Calculated properties

formula; system; functional; electronic DOS in a window of about ±0.2 eV centered on the Fermi energy [states/eV per atom]
α-Hf; (10-10) surface plane, film thickness 8.2 Å; DFT-r2SCAN; 1.281